Calculated properties

non-polar orthorhombic (Pbcn) HfO2 with Sn on 6.25% of the cation sites, clamped to the polar phase's (001) plane at 0% biaxial strain, in its own lowest orientation, one quasi-random Hf30Sn2O64 cell | r²SCAN+rVV10 | mean Bader charge of Sn 2.61 e | mean Bader charge of Hf 2.75 e | mean Bader charge of O -1.37 e